DFT results

4L-WSe2 in the AbA-BcB-AbA-BcB configuration, sites lettered from the bottom, anions in capitals, doped by two symmetric gates, carriers at 300 K, atoms held fixed
functional: rev-vdW-DF2
remark: not checked against measurements; rough if the carriers fill a light pocket
Fermi level minus the valence band maximum with 3×10¹³ holes per cm²: -59 meV
Fermi level minus the valence band maximum with 1×10¹³ holes per cm²: -12 meV
Fermi level minus the valence band maximum with 0.3×10¹³ holes per cm²: 28 meV
Fermi level minus the conduction band minimum with 0.3×10¹³ electrons per cm²: -66 meV
Fermi level minus the conduction band minimum with 1×10¹³ electrons per cm²: -32 meV
Fermi level minus the conduction band minimum with 3×10¹³ electrons per cm²: 3 meV

4-layer stack of H-MoTe2 in AbA BcB CaC AbA stacking, sites lettered from the bottom, anions in capitals, doped by two symmetric gates, carriers at 300 K, atoms held fixed
functional: rev-vdW-DF2 with spin-orbit coupling
remark: not checked against measurements; rough if the carriers fill a light pocket
Fermi level minus the valence band maximum with 3×10¹³ holes per cm²: -33 meV
Fermi level minus the valence band maximum with 1×10¹³ holes per cm²: 1 meV
Fermi level minus the valence band maximum with 0.3×10¹³ holes per cm²: 32 meV
Fermi level minus the conduction band minimum with 0.3×10¹³ electrons per cm²: -64 meV
Fermi level minus the conduction band minimum with 1×10¹³ electrons per cm²: -30 meV
Fermi level minus the conduction band minimum with 3×10¹³ electrons per cm²: 4 meV